Computed values

gaseous NHF, name: fluorohydridonitrogen / binary-encounter-Bethe (BEB) theory on Hartree-Fock orbitals with an ωB97M-V threshold (remark: not checked against measurements) / electron-impact ionization rate coefficient (Maxwellian electrons, kT = 2 eV): 1.6e-17 m³/s / electron-impact ionization rate coefficient (Maxwellian electrons, kT = 3 eV): 1.9e-16 m³/s / electron-impact ionization rate coefficient (Maxwellian electrons, kT = 5 eV): 1.8e-15 m³/s / electron-impact ionization rate coefficient (Maxwellian electrons, kT = 10 eV): 1.3e-14 m³/s